The initial uptake of tricarbonyl(2,3-dimethylbutadiene)ruthenium with no inhibitor on Si(100)-(2×1), with one H on each dimer atom versus methylated amorphous SiO2 (a model of SiOCH), with 2.8 Si-CH3 and 1.4 OH per nm² (precursor partial pressure 10 Pa) was studied in transition-state theory on optB88-vdW//r²SCAN+rVV10 (no better than guessing on published processes) (remark: r2SCAN+rVV10 missed its lab check on sticking probabilities; first steps on ideal surfaces, not a film's selectivity; one patch of a glass that a learned potential made; the slab may have a lower form; this approach missed its lab check on selectivity; uptake on SiOCH may be too low), where its log₁₀[r_uptake(H-terminated Si)/r_uptake(SiOCH)] at 150 °C equals -4.2.